* NbPtGe (Pnma): PBEsol volume 15.7 Å³/atom
* ThCr2Si2-type LaCo₂Si₂: PBEsol density of states within about 0.4 eV of the Fermi level 0.787 states/eV per atom
* PdCrO₄ (I4₁md): PBEsol density of states within about 0.4 eV of the Fermi level 0.446 states/eV per atom, spin polarisation near the Fermi level 42.87 %, largest spin moment on one atom 1.593 μB
* AlB₂ (P6/mmm), Ag_Al defect, on 1 of 24 sublattice sites: HISS density of states within about 0.4 eV of the Fermi level 0.103 states/eV per atom
* Mg₄RhGa (I4/mcm), Zn_Ga defect, on 1 of 4 sublattice sites: r2SCAN (remark: doubtful) substitution energy 0.33 eV
* In₂Te, (100) film, thickness ≈ 9 Å, Tl substituted for the outermost In: PBEsol density of states within about 0.2 eV of the Fermi level 0.419 states/eV per atom
* YHOS (P2₁/m), (010) surface, film thickness 3.9 Å: HISS ionization potential 6.07 eV
* Sc₅Ag₄Zn (P4/mmm): PBEsol density of states within about 0.2 eV of the Fermi level 0.830 states/eV per atom
* ZrZn3 (P63/mmc), (0001) surface, 6.5 Å film: WC (remark: doubtful: it includes the strain energy of another functional's geometry) surface energy 1.63 J/m2
* CaMn₂I₆ (P3̄1m): vdW-DF-C09 largest spin moment on one atom 4.474 μB
* SrPdP (I41md), (100) surface, 6.3 Å film: r2SCAN+SOC density of states within about 0.2 eV of the Fermi level 0.685 states/eV per atom
* Al (I4/mmm), (110) surface, 22.0 Å film: PBEsol distance between the film's outermost nuclei 20.05 Å
* CaGdLi₂Pb₂ (C2/m): PBEsol lattice constant a 8.339 Å, lattice constant b 4.818 Å, lattice constant c 7.347 Å, density 7.039 g/cm³, mean distance to the nearest neighbour 2.958 Å, mean distance from Gd to its 14 nearest neighbours 3.323 Å
* Sc4FeGa3 (P4/mmm): r2SCAN density of states within about 0.2 eV of the Fermi level 0.317 states/eV per atom
* TiP (I4₁md): PBEsol volume 15.1 Å³/atom
* TiRhCoSn (F-43m), (110) surface, 8.7 Å film: rVV10 (remark: not the ground state) magnetic moment 0.10 μB/atom
* V₄Au₂CN (P3̄m1), B_C defect, on 1 of 4 sublattice sites: HSE06 substitution energy 0.84 eV
* MnCo₃ (R3̄m): MACE-MPA-0 (machine-learned potential) lowest optical phonon at the zone centre (negative if imaginary) 105.6 cm⁻¹
* BaAg2AlSe4 (I222), (100) surface, 10.4 Å film: mTASK theoretical band gap 0.00 eV
* PtPd₂In (P4/mmm), Pd_In (q = 0) defect, periodic cell with 32 atoms: PBEsol density of states within about 0.4 eV of the Fermi level 0.873 states/eV per atom
* La₃Ru₂ (R3̄c): PBEsol density of states within about 0.4 eV of the Fermi level 0.691 states/eV per atom
* GeSi₃C₃Sn (Pm), As_Sn defect, on 1 of 4 sublattice sites: PBEsol density of states within about 0.4 eV of the Fermi level 0.095 states/eV per atom
* MnCr₂TeO₈ (Cmmm), (010) surface, film thickness 9.6 Å: HSE06 (remark: not the ground state; doubtful: it includes the strain energy of another functional's geometry) surface energy 0.79 J/m2
* YScN2 (I41/amd): HSEsol theoretical band gap 0.93 eV
* VWRh₆ (P6̄m2), Nb_V defect, on 1 of 6 sublattice sites: r2SCAN density of states within about 0.4 eV of the Fermi level 0.666 states/eV per atom
* Ba2MgSn6 (P-3m1): MACE-MPA-0 (machine-learned potential) (remark: without LO-TO splitting) highest zone-center phonon 170 cm-1
* ordered Mg₀.₇₅Zn₀.₂₅O (Imm2): vdW-DF-C09 theoretical band gap 2.51 eV
* Ba₅RhAu₂ (Pbam), (100) surface, film thickness 9.0 Å: r2SCAN+SOC work function 2.33 eV
* Fe8Al2Si (C2/m): PET-OMat-S (machine-learned potential) (remark: without LO-TO splitting) highest zone-center phonon 360 cm-1
* ordered Sn₀.₀₆₂₅Ge₀.₈₇₅Si₀.₀₆₂₅ (R3m), V_Ge (q = 0) defect (site 9 of 14), periodic cell with 48 atoms: revTPSS (remark: doubtful) net spin moment of the cell 0.000 μB
* Fe₂Rh₅AuAl₄ (I4/mmm): PBEsol (remark: doubtful: the cell and its end members may not have kept one structure) energy of mixing from FeRh3Al2 and FeAu3Al2 in the P4/mmm structure 49.90 meV/atom
* RuNi₃GeSi₃ (R3): LDA density of states within about 0.4 eV of the Fermi level 0.340 states/eV per atom